Simulation summary

RPBE//r2SCAN+rVV10 run on noncrystalline SiO₂ surface with 4.1 OH per 100 Å², etch step (*O)2Si(OH)2 + H2O(g) + NH3(g) → (*O)Si(OH)3 + *OH + NH3(g) (H2O breaking the Si-O back bond, with NH3 as the proton's relay; once the site has reacted with 1 H2O), Si site with initial Si-O bond lengths of 1.61, 1.63, 1.63 and 1.63 Å, cleavage of the 1.63 Å bond, 1.45 nm² surface cell (remark: r2SCAN+rVV10 missed its lab check on barriers; a higher saddle may lie on the way; one patch of a glass that a learned potential made; one site of one small amorphous model; the surface is metastable, as it has a lower form) finished: activation barrier (from the adsorbed state) = 1.25 eV, transition-state energy (relative to the separated reactants) = 0.61 eV, reverse barrier (from an intermediate) = 0.31 eV, overall barrier (largest rise from any state to a later one, desorption included) = 1.25 eV
HSE06-D3(BJ)//r2SCAN+rVV10 run on Si(001)-(2×1):H surface with SB steps of the rebonded type, bare only at the reaction site, reaction PH2* + H* → PH* + H2(g) (elimination from an adsorbed fragment; the group's H leaves with the other site's H) at two neighbouring rebonded atoms at a step's foot (Si-PH2 and Si-H), periodic surface cell, 4.73 nm² (remark: not checked against measurements; the saddle may be that of another motion) finished: activation barrier = 2.43 eV